Computed values

According to DFT-r2SCAN, RhKF₆ (space group No. 148) (at 5 GPa) has a dilatation ΔV/V of -13.47 %. According to DFT-HSE06, Sr₂AsI (space group No. 166) (+3% uniaxial strain along [1-100]) has a cell volume per atom of 37 Å³/atom. At the rVV10 level, LuSbI₆ (space group No. 5) (+2% biaxial strain in the (001) plane) shows a cell volume per atom of 43 Å³/atom. At the DFT-HSE06 level, NiCdC₂O₆ (space group No. 148) (+2% biaxial strain in the (0001) plane, other dimensions held) shows a net spin moment of 0.2 Bohr magnetons per atom. At the SevenNet-l3i5 (machine-learned potential) level, MgKRbGeO₄ (space group No. 82) shows a formation energy from the elements of -2.0 eV per atom. According to DFT-HSE06, HfScCoNi (space group Amm2) has a calculated band gap Eg of 0.0 eV. At the DFT-r2SCAN level, RhKSe₂ (space group No. 160) (+3% biaxial strain in the (0001) plane) (remark: without LO-TO splitting) shows an ω_max(Γ) of 227 1/cm. According to DD-RSH-CAM, IrCsSe₂ (space group No. 166) (on the lattice of CsIrS2) has a calculated band gap Eg of 2.1 eV. According to DFT-PBEsol, Pt₃PdTi₄Ge₄ (space group No. 215) has a wavenumber of the lowest-lying optical phonon at the Brillouin zone centre (negative if imaginary) of 104.8 1/cm. At the DFT-HSE06 level, GdAuF6 (space group R-3) (remark: doubtful: the cells may be in different spin or electronic states, so their differences needn't come from the stated change) shows a calculated band gap Eg of 2.6 eV. According to PET-MAD-S 1.6 (machine-learned potential), GaCdBaGe₂ (space group No. 119) (remark: doubtful: it relaxed to a cell whose proportions differ from the given one's by over 8%) has an elastic stiffness coefficient c44 of 18.80 GPa, a ν (Hill average) of 0.365, a polycrystalline longitudinal elastic wave velocity vl of 3.273 km s⁻¹, a polycrystalline transverse sound velocity of 1.507 km s⁻¹ and a Debye temperature (elastic) of 174.4 K. According to r2SCAN+rVV10, CrCuCoS₄ (space group No. 16) (remark: doubtful) has a mean interatomic distance between cobalt and its 4 nearest neighbouring atoms of 2.196 Å. According to DFT-PBEsol, SnAuAg (space group No. 107) has a density of electronic states g(E) within roughly 0.2 eV on either side of the Fermi level of 0.269 states/eV per atom, an avg. Fermi velocity vF of 10.76 10⁵ m/s, a Voigt–Reuss–Hill shear modulus of 21.22 GPa, a VRH Young's modulus of 59.49 GPa, a directionally averaged bare plasma frequency of 6.930 eV and an ab-plane unscreened plasma frequency of 7.564 eV. At the DFT-r2SCAN level, MoN₂ (molybdenum dinitride) (space group No. 194) (at 5 GPa) shows a calculated minimum direct band gap of 1.354 eV. According to PET-OMAD-S (machine-learned potential), Mg₃BeTe₄ (space group No. 8) has a cell volume per atom of 30 Å³/atom. At the r2SCAN+rVV10 level, RhNiF₆ (space group No. 148) shows a net spin moment of 0.4 Bohr magnetons per atom.